First-principles data

amorphous InGaZnO4 with a low mass density of 5.53 g cm⁻³, Ga atom (bonded to 4 O; 3.43 Å from the defect) at an O vacancy holding one H (charge +1; as H on metal; the missing O was bonded to 4 In; nearest metals In at 2.2 Å, In at 2.3 Å, In at 2.5 Å, In at 2.5 Å and Ga at 3.5 Å) / HSE06 on r2SCAN geometries (remark: such values missed their lab check; a learned potential made the glass; the sign means little, as η is near 1) / gallium-71 quadrupolar coupling C_Q 12.8 MHz
amorphous Ga2O3, Ga atom (bonded to 4 O; 3.50 Å from the defect) at interstitial H (charge -1; as a hydroxyl; nearest metals Ga at 2.4 Å, Ga at 2.4 Å, Ga at 2.8 Å, Ga at 3.2 Å and Ga at 3.4 Å) / LAK on r2SCAN geometries (remark: such values missed their lab check; a learned potential made the glass; metals trap two of the electrons, and in HSE06 such forms are almost never as stable as charge +1; includes a lasting rearrangement of the glass) / gallium-71 quadrupolar coupling C_Q 15.7 MHz